Computed values

We ran RPBE ΔSCF on r²SCAN+rVV10 geometries on a surface Cu atom (bonded to 8 Cu, and to Ti of the adsorbate; level with the adsorbate-free surface's top heavy atom; one of 3 alike) beside the adsorbed product of the step Ti(NMe2)4 → Ti(NMe2)3* + NMe2* on clean Cu(100) (adsorbed at a surface density of 0.99 × 10¹⁴ per cm²) (remark: its lab check passed, but had no case like this; the product may have lower forms) and found that its EB(Cu 2p3/2) (EF = 0, calibrated to one experimental line) is 932.67 eV and its copper 2p3/2 core-electron binding energy shift (ΔCEBE) from the same level in the substrate is -0.14 eV.